When the (100) surface of Y3Au2 (P4/mbm) (4.0 Å film) is calculated with PBEsol, the E_vac − E_F is 3.26 eV.